polar o-phase (Pca21) HfO2 (111) film with 5 layers of metal ions and vacuum on both sides, polar axis c, with 2 × (OH⁻ added on the positive face and H⁺ added on the negative face) per 45 Å² cell
functional: one-shot HSE06 on r2SCAN+rVV10 orbitals and geometries
remark: this method missed its lab check; sensitive to the arrangement of H; the k-mesh can miss a band edge
ionization energy from the bulk VBM at the positive polar surface: 6.38 eV
bulk-based ionization potential (IP) of the negative polar face: 6.31 eV

polar o-phase (Pca21) ZrO2 (011) film with 6 layers of metal ions and vacuum on both sides, polar axis c, with 3 H2O taken up on each face and 1 × (H⁺ taken off on the positive face and H⁺ added on the negative face) per 38 Å² cell
functional: r2SCAN+rVV10
remark: the same calculation in HSE06 missed its lab check; sensitive to the arrangement of H; the k-mesh can miss a band edge
ionization energy from the bulk VBM at the positive polar surface: 6.47 eV
bulk-based ionization potential (IP) of the negative polar face: 6.18 eV